At the r²SCAN+SOC level, hole carriers in monoclinic BiSb3Te3S3 (#8) (remark: The undoped crystal's own electrons and holes change the coefficient by 10 μV/K or more up to 10¹⁸ per cm³ at 300 K, up to 10¹⁹ at 600 K and up to 10¹⁹ at 900 K, and the second set's often at heavier doping and lower temperature too. Those values hang on the gap, and on giving electrons and holes the same relaxation time. r2SCAN usually makes a gap too narrow. HSE06 gives these bands a gap of 0.27 eV) shows a Seebeck coefficient S at T = 600 K and doping concentration 1e+21 cm⁻³ of 73 μV K⁻¹.
According to r²SCAN+SOC, hole carriers in monoclinic BaMg3Sn2 (#12) (remark: The undoped crystal's own electrons and holes change the coefficient by 10 μV/K or more up to 10²¹ per cm³ at 300 K, up to 10²¹ at 600 K and up to 10²¹ at 900 K, and the second set's often at heavier doping and lower temperature too. Those values hang on the overlap, and on giving electrons and holes the same relaxation time. r2SCAN can close a real gap. HSE06 gives these bands no gap) has a Seebeck coefficient S at T = 600 K and doping concentration 1e+18 cm⁻³ of 19 μV K⁻¹ and a Seebeck coefficient S at T = 600 K and doping concentration 1e+19 cm⁻³ of 19 μV K⁻¹.
At the r²SCAN+SOC level, hole carriers in monoclinic Sr2GeTe2S2 (#11) (remark: The undoped crystal's own electrons and holes change the coefficient by 10 μV/K or more up to 10¹⁸ per cm³ at 600 K and up to 10¹⁹ at 900 K, and the second set's often at heavier doping and lower temperature too. Those values hang on the gap, and on giving electrons and holes the same relaxation time. r2SCAN usually makes a gap too narrow. HSE06 gives these bands a gap of 0.99 eV) shows a Seebeck coefficient S at T = 600 K and doping concentration 1e+21 cm⁻³ of 43 μV K⁻¹.
According to HSE06+SOC, holes in Lu2O3 (R-3c) has a Seebeck coefficient S at T = 600 K and doping concentration 1e+18 cm⁻³ of 880 μV K⁻¹, a Seebeck coefficient S at T = 600 K and doping concentration 1e+19 cm⁻³ of 681 μV K⁻¹, a Seebeck coefficient S at T = 600 K and doping concentration 1e+20 cm⁻³ of 483 μV K⁻¹ and a Seebeck coefficient S at T = 600 K and doping concentration 1e+21 cm⁻³ of 285 μV K⁻¹.
According to HSE06+SOC, hole carriers in monoclinic Ca2(C2O4)Cl2·2H2O (#12) has a Seebeck coefficient S at T = 600 K and doping concentration 1e+18 cm⁻³ of 803 μV K⁻¹, a Seebeck coefficient S at T = 600 K and doping concentration 1e+19 cm⁻³ of 604 μV K⁻¹, a Seebeck coefficient S at T = 600 K and doping concentration 1e+20 cm⁻³ of 406 μV K⁻¹ and a Seebeck coefficient S at T = 600 K and doping concentration 1e+21 cm⁻³ of 204 μV K⁻¹.
At the HSE06+SOC level, hole carriers in orthorhombic CaBi2O5 (#63) shows a Seebeck coefficient S at T = 600 K and doping concentration 1e+18 cm⁻³ of -3 μV K⁻¹, a Seebeck coefficient S at T = 600 K and doping concentration 1e+19 cm⁻³ of -3 μV K⁻¹, a Seebeck coefficient S at T = 600 K and doping concentration 1e+20 cm⁻³ of -3 μV K⁻¹ and a Seebeck coefficient S at T = 600 K and doping concentration 1e+21 cm⁻³ of -6 μV K⁻¹.
According to HSE06+SOC, hole carriers in tetragonal Ca12Al14O33 (#82) (remark: The holes are so heavy that they may hop rather than move in bands, which the calculation assumes) has a Seebeck coefficient S at T = 600 K and doping concentration 1e+21 cm⁻³ of 113 μV K⁻¹.
According to r²SCAN+SOC, electrons in the conduction band of trigonal Sn2As2Te5 (#164) (remark: The undoped crystal's own electrons and holes change the coefficient by 10 μV/K or more up to 10¹⁹ per cm³ at 300 K, up to 10²⁰ at 600 K and up to 10²⁰ at 900 K, and the second set's often at heavier doping and lower temperature too. Those values, of which some even have their sign reversed, hang on the gap, and on giving electrons and holes the same relaxation time. r2SCAN usually makes a gap too narrow) has a Seebeck coefficient S at T = 600 K and doping concentration 1e+21 cm⁻³ of -104 μV K⁻¹.
According to HSE06+SOC, holes in NiPd3S4 (P42/m) has a Seebeck coefficient S at T = 600 K and doping concentration 1e+18 cm⁻³ of 646 μV K⁻¹, a Seebeck coefficient S at T = 600 K and doping concentration 1e+19 cm⁻³ of 449 μV K⁻¹, a Seebeck coefficient S at T = 600 K and doping concentration 1e+20 cm⁻³ of 263 μV K⁻¹ and a Seebeck coefficient S at T = 600 K and doping concentration 1e+21 cm⁻³ of 132 μV K⁻¹.
At the HSE06+SOC level, hole carriers in triclinic Sr(OH)Cl·4H2O (#2) (remark: The holes are so heavy that they may hop rather than move in bands, which the calculation assumes) shows a Seebeck coefficient S at T = 600 K and doping concentration 1e+18 cm⁻³ of 793 μV K⁻¹, a Seebeck coefficient S at T = 600 K and doping concentration 1e+19 cm⁻³ of 595 μV K⁻¹, a Seebeck coefficient S at T = 600 K and doping concentration 1e+20 cm⁻³ of 396 μV K⁻¹ and a Seebeck coefficient S at T = 600 K and doping concentration 1e+21 cm⁻³ of 194 μV K⁻¹.
According to HSE06+SOC, hole carriers in hexagonal ZnO (#186) has a Seebeck coefficient S at T = 600 K and doping concentration 1e+18 cm⁻³ of 742 μV K⁻¹, a Seebeck coefficient S at T = 600 K and doping concentration 1e+19 cm⁻³ of 543 μV K⁻¹, a Seebeck coefficient S at T = 600 K and doping concentration 1e+20 cm⁻³ of 347 μV K⁻¹ and a Seebeck coefficient S at T = 600 K and doping concentration 1e+21 cm⁻³ of 165 μV K⁻¹.
At the HSE06+SOC level, electrons in the conduction band of hexagonal CaAl12O19 (#194) shows a Seebeck coefficient S at T = 600 K and doping concentration 1e+18 cm⁻³ of -473 μV K⁻¹, a Seebeck coefficient S at T = 600 K and doping concentration 1e+19 cm⁻³ of -279 μV K⁻¹ and a Seebeck coefficient S at T = 600 K and doping concentration 1e+20 cm⁻³ of -109 μV K⁻¹.
At the HSE06+SOC level, hole carriers in orthorhombic BaLa2Ti3O10 (#63) shows a Seebeck coefficient S at T = 600 K and doping concentration 1e+18 cm⁻³ of 783 μV K⁻¹, a Seebeck coefficient S at T = 600 K and doping concentration 1e+19 cm⁻³ of 585 μV K⁻¹, a Seebeck coefficient S at T = 600 K and doping concentration 1e+20 cm⁻³ of 387 μV K⁻¹ and a Seebeck coefficient S at T = 600 K and doping concentration 1e+21 cm⁻³ of 197 μV K⁻¹.
According to HSE06+SOC, electrons in the conduction band of trigonal In4Sb2S9 (#165) has a Seebeck coefficient S at T = 600 K and doping concentration 1e+18 cm⁻³ of -661 μV K⁻¹, a Seebeck coefficient S at T = 600 K and doping concentration 1e+19 cm⁻³ of -464 μV K⁻¹, a Seebeck coefficient S at T = 600 K and doping concentration 1e+20 cm⁻³ of -271 μV K⁻¹ and a Seebeck coefficient S at T = 600 K and doping concentration 1e+21 cm⁻³ of -97 μV K⁻¹.
At the HSE06+SOC level, hole carriers in orthorhombic Ag2HgSnSe2S2 (#42) shows a Seebeck coefficient S at T = 600 K and doping concentration 1e+18 cm⁻³ of 590 μV K⁻¹, a Seebeck coefficient S at T = 600 K and doping concentration 1e+19 cm⁻³ of 408 μV K⁻¹, a Seebeck coefficient S at T = 600 K and doping concentration 1e+20 cm⁻³ of 232 μV K⁻¹ and a Seebeck coefficient S at T = 600 K and doping concentration 1e+21 cm⁻³ of 122 μV K⁻¹.
According to r²SCAN+SOC, electrons in Ca4SiN4 (P21/c) has a Seebeck coefficient S at T = 600 K and doping concentration 1e+21 cm⁻³ of -34 μV K⁻¹.
At the HSE06 level, hole carriers in tetragonal Y4Si2O7S3 (#141) shows a Seebeck coefficient S at T = 600 K and doping concentration 1e+21 cm⁻³ of 118 μV K⁻¹.
At the r²SCAN+SOC level, hole carriers in orthorhombic PbCdO3 (#62) (remark: The undoped crystal's own electrons and holes change the coefficient by 10 μV/K or more up to 10¹⁹ per cm³ at 300 K, up to 10²⁰ at 600 K and up to 10²¹ at 900 K, and the second set's often at heavier doping and lower temperature too. Those values, of which some even have their sign reversed, hang on the gap, and on giving electrons and holes the same relaxation time. r2SCAN usually makes a gap too narrow) shows a Seebeck coefficient S at T = 600 K and doping concentration 1e+20 cm⁻³ of 123 μV K⁻¹.
According to HSE06+SOC, electrons in the conduction band of orthorhombic Y2TeO6 (#19) has a Seebeck coefficient S at T = 600 K and doping concentration 1e+21 cm⁻³ of -25 μV K⁻¹.
According to HSE06+SOC, electrons in the conduction band of monoclinic NH4La(SO4)2 (#11) has a Seebeck coefficient S at T = 600 K and doping concentration 1e+20 cm⁻³ of -310 μV K⁻¹ and a Seebeck coefficient S at T = 600 K and doping concentration 1e+21 cm⁻³ of -141 μV K⁻¹.
According to HSE06+SOC, hole carriers in 51R-SiC has a Seebeck coefficient S at T = 600 K and doping concentration 1e+18 cm⁻³ of 687 μV K⁻¹, a Seebeck coefficient S at T = 600 K and doping concentration 1e+19 cm⁻³ of 489 μV K⁻¹ and a Seebeck coefficient S at T = 600 K and doping concentration 1e+20 cm⁻³ of 293 μV K⁻¹.
At the HSE06+SOC level, hole carriers in orthorhombic Cu2SnO3 (#44) shows a Seebeck coefficient S at T = 600 K and doping concentration 1e+18 cm⁻³ of -18 μV K⁻¹, a Seebeck coefficient S at T = 600 K and doping concentration 1e+19 cm⁻³ of -16 μV K⁻¹, a Seebeck coefficient S at T = 600 K and doping concentration 1e+20 cm⁻³ of 4 μV K⁻¹ and a Seebeck coefficient S at T = 600 K and doping concentration 1e+21 cm⁻³ of 82 μV K⁻¹.
According to HSE06+SOC, holes in ZnS (P3m1) has a Seebeck coefficient S at T = 600 K and doping concentration 1e+18 cm⁻³ of 664 μV K⁻¹, a Seebeck coefficient S at T = 600 K and doping concentration 1e+19 cm⁻³ of 467 μV K⁻¹, a Seebeck coefficient S at T = 600 K and doping concentration 1e+20 cm⁻³ of 276 μV K⁻¹ and a Seebeck coefficient S at T = 600 K and doping concentration 1e+21 cm⁻³ of 114 μV K⁻¹.
According to HSE06+SOC, hole carriers in double perovskite Ca2InSbO6 (remark: The holes are so heavy that they may hop rather than move in bands, which the calculation assumes) has a Seebeck coefficient S at T = 600 K and doping concentration 1e+18 cm⁻³ of 834 μV K⁻¹, a Seebeck coefficient S at T = 600 K and doping concentration 1e+19 cm⁻³ of 636 μV K⁻¹, a Seebeck coefficient S at T = 600 K and doping concentration 1e+20 cm⁻³ of 438 μV K⁻¹ and a Seebeck coefficient S at T = 600 K and doping concentration 1e+21 cm⁻³ of 243 μV K⁻¹.
According to HSE06+SOC, electrons in the conduction band of warwickite-type MgScO(BO3) has a Seebeck coefficient S at T = 600 K and doping concentration 1e+18 cm⁻³ of -691 μV K⁻¹, a Seebeck coefficient S at T = 600 K and doping concentration 1e+19 cm⁻³ of -493 μV K⁻¹, a Seebeck coefficient S at T = 600 K and doping concentration 1e+20 cm⁻³ of -296 μV K⁻¹ and a Seebeck coefficient S at T = 600 K and doping concentration 1e+21 cm⁻³ of -103 μV K⁻¹.
According to r²SCAN+SOC, hole carriers in monoclinic La3Si3Cl2 (#12) (remark: The undoped crystal's own electrons and holes change the coefficient by 10 μV/K or more up to 10²¹ per cm³ at 300 K, up to 10²¹ at 600 K and up to 10²¹ at 900 K, and the second set's often at heavier doping and lower temperature too. Those values, of which some even have their sign reversed, hang on the overlap, and on giving electrons and holes the same relaxation time. r2SCAN can close a real gap. HSE06 gives these bands no gap) has a Seebeck coefficient S at T = 600 K and doping concentration 1e+18 cm⁻³ of -15 μV K⁻¹, a Seebeck coefficient S at T = 600 K and doping concentration 1e+19 cm⁻³ of -15 μV K⁻¹, a Seebeck coefficient S at T = 600 K and doping concentration 1e+20 cm⁻³ of -15 μV K⁻¹ and a Seebeck coefficient S at T = 600 K and doping concentration 1e+21 cm⁻³ of -22 μV K⁻¹.
At the HSE06+SOC level, hole carriers in monoclinic CsCu2ICl2 (#11) shows a Seebeck coefficient S at T = 600 K and doping concentration 1e+18 cm⁻³ of 694 μV K⁻¹, a Seebeck coefficient S at T = 600 K and doping concentration 1e+19 cm⁻³ of 495 μV K⁻¹, a Seebeck coefficient S at T = 600 K and doping concentration 1e+20 cm⁻³ of 298 μV K⁻¹ and a Seebeck coefficient S at T = 600 K and doping concentration 1e+21 cm⁻³ of 107 μV K⁻¹.
According to r²SCAN+SOC, holes in Sn4GeTe4Se (R3m) (remark: The undoped crystal's own electrons and holes change the coefficient by 10 μV/K or more up to 10¹⁸ per cm³ at 300 K, up to 10¹⁹ at 600 K and up to 10²⁰ at 900 K, and the second set's often at heavier doping and lower temperature too. Those values, of which some even have their sign reversed, hang on the gap, and on giving electrons and holes the same relaxation time. r2SCAN usually makes a gap too narrow. HSE06 gives these bands a gap of 0.17 eV) has a Seebeck coefficient S at T = 600 K and doping concentration 1e+21 cm⁻³ of 62 μV K⁻¹.
According to HSE06, electrons in the conduction band of C15 PrPt2 has a Seebeck coefficient S at T = 600 K and doping concentration 1e+18 cm⁻³ of 16 μV K⁻¹, a Seebeck coefficient S at T = 600 K and doping concentration 1e+19 cm⁻³ of 16 μV K⁻¹, a Seebeck coefficient S at T = 600 K and doping concentration 1e+20 cm⁻³ of 15 μV K⁻¹ and a Seebeck coefficient S at T = 600 K and doping concentration 1e+21 cm⁻³ of 10 μV K⁻¹.
According to HSE06+SOC, electrons in the conduction band of monoclinic NaBC6H3F5 (#4) has a Seebeck coefficient S at T = 600 K and doping concentration 1e+21 cm⁻³ of -34 μV K⁻¹.
According to r²SCAN+SOC, electrons in the conduction band of tetragonal Hf3Ir5B2 (#127) (remark: The undoped crystal's own electrons and holes change the coefficient by 10 μV/K or more up to 10²¹ per cm³ at 300 K, up to 10²¹ at 600 K and up to 10²¹ at 900 K, and the second set's often at heavier doping and lower temperature too. Those values hang on the overlap, and on giving electrons and holes the same relaxation time. r2SCAN can close a real gap. HSE06 gives these bands no gap) has a Seebeck coefficient S at T = 600 K and doping concentration 1e+21 cm⁻³ of -2 μV K⁻¹.
At the HSE06+SOC level, electrons in the conduction band of cubic Zn2TiO4 (#227) shows a Seebeck coefficient S at T = 600 K and doping concentration 1e+18 cm⁻³ of -851 μV K⁻¹, a Seebeck coefficient S at T = 600 K and doping concentration 1e+19 cm⁻³ of -653 μV K⁻¹, a Seebeck coefficient S at T = 600 K and doping concentration 1e+20 cm⁻³ of -454 μV K⁻¹ and a Seebeck coefficient S at T = 600 K and doping concentration 1e+21 cm⁻³ of -257 μV K⁻¹.